* cubic Cu (space group Fm3̄m), pair of substitutional Cl and S atoms on the Cu sublattice, 108-site cell, d_pair = 3.39 Å, site-to-site distance 3.57 Å, 4 host neighbors in common: r2SCAN meta-GGA d_min(S-Cu) 2.55 angstrom, S off-site displacement 0.06 angstrom